Calculated properties

We ran HSE06 hybrid DFT on tetragonal Cs₂SnCl₄IBr (No. 107) and found that its ΔEf is -1.50 eV/atom.
When tetragonal YPt₃P (No. 107) is calculated with DFT (PBEsol), the elastic constant C33 is 327.4 GPa, the elastic constant C44 is 70.68 GPa, the orientationally averaged unscreened plasma frequency is 3.885 eV, the ab-plane unscreened plasma frequency is 3.919 eV, the Drude plasma energy ħω_p along the c axis is 3.815 eV and the direction-averaged ρλ is 17.64 10⁻¹⁶ Ω m².
When tetragonal Ta₂AsPO₁₀ (No. 115) is calculated with DFT (PBEsol), the average high-frequency dielectric constant is 4.244, the isotropically averaged refractive index n(λ → ∞) is 2.060 and the birefringence Δn (ne − no) is 0.069.
We ran DFT (PBEsol) on Cs5K3S2Se2 (Cm) and found that its εs is 7.1.